Simulation summary

According to optB86b-vdW, tetragonal MoSi2 (-1% biaxial strain in the (110) plane) has a mean density of states in a window of roughly ±0.2 eV centred on E_F of 0.082 states/eV per atom. According to DFT (PBE), InSb (space group R-3m) (on the lattice of AlSb) has a mean density of states in a window of roughly ±0.2 eV centred on E_F of 0.504 states/eV per atom and an average v_F of 13.72 10⁵ m/s.